Computed values

## HfNbTi₂O₈ (#89)
AM05 results
largest local spin magnetic moment μ_spin: 0.548 μ_B

## Sr2RuHfO6 (I4/m)
LDA results
largest local spin magnetic moment μ_spin: 1.334 μ_B

## NiGa₂S₄ (nickel gallium sulfide) (#164)
PBE+D3(BJ) results
remark: not the ground state
largest local spin magnetic moment μ_spin: 1.276 μ_B

## ZnO, (110) film, about 10 Å thick, with Ni for the outermost Zn
PBE results
largest local spin magnetic moment μ_spin: 1.466 μ_B

## VNbO4 (Imm2), (100) surface, 4.0 Å film
PBEsol results
largest local spin magnetic moment μ_spin: 1.600 μ_B

## Gd₂O₂Se (gadolinium oxyselenide) (#139), (101) facet, 10.9-Å-thick slab
PBEsol results
largest local spin magnetic moment μ_spin: 6.777 μ_B

## TiVS₄ (#10)
LDA results
remark: doubtful
largest local spin magnetic moment μ_spin: 0.000 μ_B

## NaCrS₂ (sodium chromium disulfide) (#164)
HSE03 results
largest local spin magnetic moment μ_spin: 3.091 μ_B
lab value: NaCrS2 (R-3m): ordered moment = 2.48 μB (for Cr, powder neutron diffraction)

## Ca2Ti2MnO8 (C2/m), (110) surface, 15.6 Å film
r2SCAN results
largest local spin magnetic moment μ_spin: 2.503 μ_B

## WVSe₂Te₂ (#187)
HSE06 results
largest local spin magnetic moment μ_spin: 1.412 μ_B

## GeCrTe₃, free-standing 2D crystal
PBE results
largest local spin magnetic moment μ_spin: 3.068 μ_B

## bcc Fe (Im-3m), (111) surface, 4.9 Å film
PBEsol results
largest local spin magnetic moment μ_spin: 2.804 μ_B

## CrBO₃ (chromium borate) (#167)
MS2 results
largest local spin magnetic moment μ_spin: 2.857 μ_B

## MgVF₅ (#15)
SCAN results
largest local spin magnetic moment μ_spin: 1.830 μ_B

## W₃MoS₇Se (#156), neutral V_W (site 3 of 3), 48-atom host supercell
SCAN results
largest local spin magnetic moment μ_spin: 0.025 μ_B

## WMoS₄ (#164), Bi_Mo, 1 in every 8 substituted
optB88-vdW results
largest local spin magnetic moment μ_spin: 0.205 μ_B